First-principles data

Crystal; Theory; Remark; Result
a-InGaZnO₄ containing one V_O (cooling rate = 3 K/ps); DD-PBE0; "a learned potential made the glass; not checked against measurements; in r2SCAN it would probably ionise first at most sites; a larger cell would probably lower r2SCAN's barrier at most sites"; standard deviation over sites of the lowest single-hop vacancy migration barrier, charge 0 0.53 eV
H at an interstitial site in amorphous In-Ga-Zn oxide (In:Ga:Zn = 3:1:1 at. ratio); r²SCAN; "a learned potential made the glass; not checked against measurements; in r2SCAN it would probably ionise first at some sites"; SD over sites of the lowest one-hop barrier, H moving among the metal atoms, q = -1 0.29 eV
H at an interstitial site in amorphous In-Ga-Zn oxide (In:Ga:Zn = 5:1:3 at. ratio); HSE06 (relaxed in HSE06); "a learned potential made the glass; not checked against measurements; only 4 of 24 sites gave a value; in r2SCAN it would probably ionise first at some sites; a larger cell would probably lower r2SCAN's barrier at most sites"; site-to-site standard deviation of the minimum single-hop barrier from metal-bound H to a hydroxyl, q = -1 0.15 eV
an O vacancy holding two H in amorphous In-Ga-Zn oxide (In:Ga:Zn = 2:1:3); DD-PBE0; "a learned potential made the glass; not checked against measurements"; SD over sites of the lowest one-hop barrier, H moving among the metal atoms, q = 0 0.61 eV
V_O in amorphous In-Zn-O (In:Zn = 5:1 at. ratio); HSE; "a learned potential made the glass; not checked against measurements"; standard deviation over sites of the lowest single-hop vacancy migration barrier, charge +2 0.28 eV
O vacancy occupied by two H in amorphous In-Ga-Zn oxide with In:Ga:Zn = 2:3:1; DD-PBE0; "a learned potential made the glass; not checked against measurements; in r2SCAN it would probably ionise first at some sites; a larger cell would probably lower r2SCAN's barrier at some sites"; std. dev. over sites of the lowest activation energy Ea for forming H₂ from two metal–hydrogen bonds in one step (charge 0) 0.23 eV
O vacancy occupied by a single H atom in amorphous In-Ga-Zn-O (In:Ga:Zn = 5:1:6); HSE06 (relaxed in HSE06); "a learned potential made the glass; not checked against measurements; in r2SCAN it would probably ionise first at some sites"; "site-to-site standard deviation of the minimum single-hop barrier from metal-bound H to a hydroxyl, q = +1 0.32 eV; SD over sites of the lowest one-hop barrier, H moving among the metal atoms, q = +1 0.43 eV"
two H trapped at one O vacancy in amorphous Ga–Zn–O with an Ga:Zn cation ratio of 5:1; r²SCAN; "a learned potential made the glass; not checked against measurements"; "SD over sites of the lowest one-hop barrier, H moving among the metal atoms, q = 0 0.29 eV; site-to-site standard deviation of the lowest single-hop barrier from two metal-bound H atoms to one metal-bound H and a hydroxyl group in charge state 0 0.28 eV; std. dev. over sites of the lowest activation energy Ea for forming H₂ from two metal–hydrogen bonds in one step (charge 0) 0.30 eV"
O vacancy occupied by a single H atom in amorphous In-Ga-Zn-O (In:Ga:Zn = 3:1:2); r²SCAN; "a learned potential made the glass; not checked against measurements; in r2SCAN it would probably ionise first at some sites"; "site-to-site standard deviation of the minimum single-hop barrier from metal-bound H to a hydroxyl, q = +1 0.41 eV; SD over sites of the lowest one-hop barrier, H moving among the metal atoms, q = +1 0.43 eV"
O vacancy occupied by two H in amorphous In-Ga-Zn oxide with In:Ga:Zn = 1:3:2; HISS; "a learned potential made the glass; not checked against measurements"; "SD over sites of the lowest one-hop barrier, H moving among the metal atoms, q = 0 0.36 eV; std. dev. over sites of the lowest activation energy Ea for forming H₂ from two metal–hydrogen bonds in one step (charge 0) 0.19 eV; site-to-site standard deviation of the lowest single-hop barrier from two metal-bound H atoms to one metal-bound H and a hydroxyl group in charge state 0 0.56 eV"
O vacancy occupied by two H in amorphous In-Ga-Zn oxide with In:Ga:Zn = 1:3:6; HISS; "a learned potential made the glass; not checked against measurements; a larger cell would probably lower r2SCAN's barrier at some sites"; std. dev. over sites of the lowest activation energy Ea for forming H₂ from two metal–hydrogen bonds in one step (charge 0) 0.53 eV
H at an interstitial site in amorphous In-Ga-Zn oxide (In:Ga:Zn = 1:4:1 at. ratio); DD-PBE0; "a learned potential made the glass; not checked against measurements; in r2SCAN it would probably ionise first at some sites; a larger cell would probably lower r2SCAN's barrier at some sites"; site-to-site standard deviation of the minimum single-hop barrier from metal-bound H to a hydroxyl, q = -1 0.44 eV